Simulation summary

Within DFT-r2SCAN, CaCuGeO4·H2O (P21/c) is found to have an average frequency weighted by the Ca partial VDOS of 228 cm⁻¹, an average frequency weighted by the Cu partial VDOS of 218 cm⁻¹, an average frequency weighted by the Ge partial VDOS of 294 cm⁻¹, an average frequency weighted by the O partial VDOS of 444 cm⁻¹ and an average frequency weighted by the H partial VDOS of 1670 cm⁻¹. Within DFT-r2SCAN, RuTa2O7F (Cmmm) is found to have an average frequency weighted by the Ru partial VDOS of 255 cm⁻¹, an average frequency weighted by the Ta partial VDOS of 185 cm⁻¹, an average frequency weighted by the O partial VDOS of 459 cm⁻¹ and an average frequency weighted by the F partial VDOS of 323 cm⁻¹. Within DFT-r2SCAN, Ba3MgSi2 (Ibam) is found to have a DOS-weighted average phonon frequency ωav of 130 cm⁻¹, a Debye temperature θD from the average phonon frequency of 249 K, a widest phononic band gap of 16 cm⁻¹, a vibrational energy at 0 K of 24.2 meV/atom and a specific isochoric heat capacity cv at T = 298 K of 0.292 kJ/(kg K). Within DFT-r2SCAN, CdZnGe2P4 (I-4) is found to have an average frequency weighted by the Cd partial VDOS of 108 cm⁻¹, an average frequency weighted by the Zn partial VDOS of 144 cm⁻¹, an average frequency weighted by the Ge partial VDOS of 194 cm⁻¹ and an average frequency weighted by the P partial VDOS of 305 cm⁻¹. LiSr3As2H (Pnma) was studied in DFT-r2SCAN, where its average frequency weighted by the Li partial VDOS equals 342 cm⁻¹, its average frequency weighted by the Sr partial VDOS equals 109 cm⁻¹, its average frequency weighted by the As partial VDOS equals 124 cm⁻¹ and its average frequency weighted by the H partial VDOS equals 827 cm⁻¹. Within r²SCAN+rVV10, antifluorite Na2Se (Fm-3m) is found to have an average frequency weighted by the Na partial VDOS of 163 cm⁻¹ and an average frequency weighted by the Se partial VDOS of 112 cm⁻¹. Within DFT-r2SCAN, hollandite-type BaRu6O12 is found to have an average frequency weighted by the Ba partial VDOS of 77 cm⁻¹, an average frequency weighted by the Ru partial VDOS of 240 cm⁻¹ and an average frequency weighted by the O partial VDOS of 469 cm⁻¹. rock-salt RbBr (Fm-3m) was studied in r²SCAN+rVV10, where its average frequency weighted by the Rb partial VDOS equals 73 cm⁻¹ and its average frequency weighted by the Br partial VDOS equals 74 cm⁻¹. Al(SO4)F (C2/c) was studied in DFT-r2SCAN, where its average frequency weighted by the Al partial VDOS equals 424 cm⁻¹, its average frequency weighted by the S partial VDOS equals 720 cm⁻¹, its average frequency weighted by the O partial VDOS equals 555 cm⁻¹ and its average frequency weighted by the F partial VDOS equals 374 cm⁻¹. Within r²SCAN+rVV10, PtSeS (P3m1) is found to have a DOS-weighted average phonon frequency ωav of 207 cm⁻¹, a Debye temperature θD from the average phonon frequency of 398 K, a widest phononic band gap of 43 cm⁻¹, a vibrational energy at 0 K of 38.6 meV/atom and a specific isochoric heat capacity cv at T = 298 K of 0.223 kJ/(kg K). Ba3Ta2O7 (I4/mmm) was studied in DFT-r2SCAN, where its DOS-weighted average phonon frequency ωav equals 282 cm⁻¹, its Debye temperature θD from the average phonon frequency equals 540 K, its widest phononic band gap equals 51 cm⁻¹, its vibrational energy at 0 K equals 52.4 meV/atom and its specific isochoric heat capacity cv at T = 298 K equals 0.282 kJ/(kg K). EuIrP (P213) was studied in DFT-r2SCAN, where its average frequency weighted by the Eu partial VDOS equals 91 cm⁻¹, its average frequency weighted by the Ir partial VDOS equals 120 cm⁻¹ and its average frequency weighted by the P partial VDOS equals 335 cm⁻¹.